{"compound": "Pt₈Co", "space_group": "No. 139", "method": "PET-OMat-S (machine-learned potential)", "elastic tensor component C44 [GPa]": 89.06, "Voigt-Reuss-Hill Poisson ratio ν_VRH": 0.367, "isotropic aggregate VP [km/s]": 3.990, "polycrystalline transverse sound velocity [km/s]": 1.827, "Debye temperature (elastic) [K]": 247.4}
{"compound": "Rh₅Zr₄Mg", "space_group": "No. 123", "method": "SevenNet-0 (machine-learned potential)", "remark": "doubtful: it relaxed to a cell whose proportions differ from the given one's by over 8%", "lowest zone-center optical phonon frequency (negative if imaginary) [cm-1]": 37.76}
{"compound": "Na₂GeS₃", "space_group": "No. 14", "system": "Ga dopant on a Ge site (GaGe), 25% Ga", "method": "WC", "net spin magnetization integrated over the cell [Bohr magnetons]": 0.911, "maximum local spin moment [Bohr magnetons]": 0.338}
{"compound": "Pd", "space_group": "No. 166", "system": "(0001)-oriented surface, 6.8 Å film", "method": "rVV10", "DOS within ~0.2 eV of EF [states/eV per atom]": 2.570}
{"compound": "In₆Ni₄La", "space_group": "No. 121", "method": "DFT (PBEsol)", "mean atomic volume [Å³/atom]": 19}
{"compound": "Ag₂PtMg₆", "space_group": "No. 164", "system": "(101̄1)-oriented surface, 11.0 Å film", "method": "HSE06 hybrid DFT", "DOS within ~0.2 eV of EF [states/eV per atom]": 0.365}
{"compound": "ZnHgCdTe₃", "space_group": "No. 156", "system": "(112̄0)-oriented surface, 4.5 Å film", "method": "r2SCAN meta-GGA", "CBM depth below vacuum [eV]": 3.4}
{"compound": "MnOF2", "space_group": "P21/c", "method": "r2SCAN meta-GGA", "net magnetic moment μ [μB per atom]": 1.0}
{"compound": "LaAt3", "space_group": "Cmcm", "system": "sheet, 2 layers", "method": "DFT-LDA", "valence band maximum below the vacuum level [eV]": 5.5}
{"compound": "HfTaNbN3", "space_group": "P3m1", "system": "neutral O interstitial, 48-atom cell", "method": "SOGGA", "DOS within ~0.4 eV of EF [states/eV per atom]": 0.278}
{"compound": "MoCr₇Ta₄", "space_group": "No. 20", "system": "middle pair", "method": "HISS", "remark": "doubtful: it includes the strain energy of another functional's geometry", "pair interaction energy (negative = attractive) [eV]": -0.041}
{"compound": "Ga₂CuIr₂FeHf₂", "space_group": "No. 115", "system": "neutral vacant Fe site (VFe), 32-atom cell, from the pure elements", "method": "DFT (PBEsol)", "formation enthalpy [eV]": -0.1}
{"compound": "Ag4Cu3", "space_group": "C2/m", "system": "(001) surface, 15.1 Å film", "method": "SevenNet-0 (machine-learned potential)", "surface energy [J m-2]": 0.8}
{"compound": "CrOF3", "space_group": "P41", "method": "r2SCAN meta-GGA", "maximum local spin moment [Bohr magnetons]": 0.928}
{"compound": "Y6Rh5Ga", "space_group": "Immm", "system": "(001) surface, 14.5 Å film", "method": "HSE06 hybrid DFT", "remark": "doubtful: it includes the strain energy of another functional's geometry", "surface energy [J m-2]": 1.3}
{"compound": "Al4Se3S2", "space_group": "C2/m", "method": "DFT (PBEsol)", "mean atomic volume [Å³/atom]": 19}
{"compound": "MgZn3Si4N8", "space_group": "C2", "method": "HSE06 hybrid DFT", "formation energy from the elements [eV/atom]": -1.0}
{"compound": "SnGeTe₂", "system": "2D form", "method": "HSEsol", "remark": "doubtful", "CBM depth below vacuum [eV]": 3.2}
{"compound": "AlGa₃InP₅", "space_group": "No. 44", "system": "As dopant on a P site (AsP) (site 3 of 5), 20% As", "method": "r2SCAN meta-GGA", "calculated widest band gap in the vicinity of the Fermi level [eV]": 1.476, "calculated energy gap between occupied and unoccupied states [eV]": 1.476}
{"compound": "BiCuTlCl₆", "space_group": "No. 5", "system": "(100)-oriented surface, 10.4 Å film", "method": "DFT (PBEsol)", "maximum local spin moment [Bohr magnetons]": 0.494}
{"compound": "Ir₃V₂Mg", "space_group": "No. 123", "method": "r2SCAN meta-GGA", "formation energy from the elements [eV/atom]": -0.5}
{"compound": "Cr3Ge", "space_group": "Pm-3n", "system": "Co substituting for Ge, 1 in 8", "method": "DFT-LDA", "DOS within ~0.4 eV of EF [states/eV per atom]": 0.824}
{"compound": "theta-TaN", "space_group": "No. 187", "system": "H dopant on a N site (HN), 5.56% H", "method": "r2SCAN meta-GGA", "a-axis lattice constant [Å]": 2.939, "unit-cell edge length c [Å]": 2.884, "average distance from the dopant site to its 6 nearest neighbors [Å]": 2.238, "ΔV/V (per-atom volumes) [%]": 0.179}
{"compound": "Mn₅Nb₄Ta", "space_group": "No. 123", "system": "(101)-oriented surface, 5.9 Å film", "method": "r2SCAN meta-GGA", "mean nearest-neighbor separation [Å]": 2.429, "film thickness measured between the outermost atomic centers [Å]": 5.079, "shortest interatomic contact [Å]": 2.323}